Computed values

Formula, Space group, Case, Method, Remark, Result
Ta2V3W, R-3m, -, MS1, "doubtful: the average over energy may be far from the value at the Fermi level itself, and can even change the other way", DOS within ~0.2 eV of EF 0.580 states/eV per atom
Sn3Si4C3, R3m, -, PBEsol, doubtful, DOS within ~0.2 eV of EF 0.228 states/eV per atom
Cu3Se2, R32, -, OFR2, -, DOS within ~0.2 eV of EF 0.889 states/eV per atom
Ni2YB2, Fddd, uniaxial [001] strain of +1%, r2SCAN, -, DOS within ~0.2 eV of EF 0.529 states/eV per atom; elastic strain energy 0.517 meV per atom; tension-positive uniaxial stress 1.058 GPa
PbAg2AlSe4, I222, -, optB86b-vdW, -, DOS within ~0.2 eV of EF 0.289 states/eV per atom
CoFeTaTi, F-43m, -, r2SCAN+SOC, -, DOS within ~0.2 eV of EF 0.607 states/eV per atom; highest spin moment of any atom 1.449 μB; largest orbital moment magnitude on any atom 0.059 μB
VFeCoGa, F-43m, -0.8% uniaxial strain along [001], PBEsol, -, DOS within ~0.2 eV of EF 0.819 states/eV per atom; mean Fermi speed 1.473 10⁵ m/s; DOS spin polarization near EF 79.71 %; highest spin moment of any atom 0.546 μB; magneto-crystalline anisotropy energy per atom (positive values indicate an easy axis) -0.005 meV per atom; K_MCA (> 0 for an easy axis) -0.071 MJ/m³
Ba3In2Bi4, C2/m, "+1.5% uniaxial strain along [001], other dimensions held", r2SCAN, -, DOS within ~0.2 eV of EF 0.145 states/eV per atom; elastic strain energy 0.923 meV per atom; tension-positive uniaxial stress 0.648 GPa
WU2, I4/mmm, -, r2SCAN+SOC, -, DOS within ~0.2 eV of EF 2.164 states/eV per atom; mean Fermi speed 2.135 10⁵ m/s
CoHf6Te2, P-62m, -, OFR2, -, DOS within ~0.2 eV of EF 0.527 states/eV per atom
Al3PtY4, Pmm2, "(010) plane strained biaxially by -4.5%, remaining dimensions unchanged", TPSS, -, DOS within ~0.2 eV of EF 0.860 states/eV per atom
ZnHf3O, Cmcm, same cell size and shape as Hf3NiO, r2SCAN+rVV10, -, DOS within ~0.2 eV of EF 0.507 states/eV per atom